Computed values

- Ce2RhIr (P21/m): r²SCAN average Bader volume per Ce atom 19.5 Å3, average Bader volume per Rh atom 22.6 Å3, average Bader volume per Ir atom 25.2 Å3
- Mg6AgIn2 (C2/m): r²SCAN product of resistivity and electron mean free path along the least favourable axis 13.1 ×10⁻¹⁶ Ω m²
- NaTlPb2Cl6 (R3): r²SCAN+rVV10 6s orbital population per Tl atom (occupied states) 2.0, thallium 6s band centre (filled states only, valence band top at zero) -3.14 eV, 6p orbital population per Tl atom (occupied states) 0.7, 6s orbital population per Pb atom (occupied states) 2.0, lead 6s band centre (filled states only, valence band top at zero) -6.16 eV, 6p orbital population per Pb atom (occupied states) 1.2
- Mg2Ag3Ga4 (C2/m): r²SCAN average QTAIM charge of Mg 1.58 e, average QTAIM charge of Ag -0.55 e, average QTAIM charge of Ga -0.37 e